Computed values

* Sc3Ir2Sn [P4/mmm], (101) surface, 9.0 Å film: r2SCAN meta-GGA N(E) within ~0.2 eV of E_F 0.506 states/eV per atom
* NbRhNi [Amm2], (010) surface, 5.4 Å film: r²SCAN+rVV10 N(E) within ~0.2 eV of E_F 0.964 states/eV per atom
* (110) AgCa5Pd4 surface [P4/mmm], slab thickness = 7.4 Å: HSE12s N(E) within ~0.2 eV of E_F 0.355 states/eV per atom
* Sc5Co4Pd [P4/mmm]: r²SCAN+rVV10 N(E) within ~0.2 eV of E_F 0.572 states/eV per atom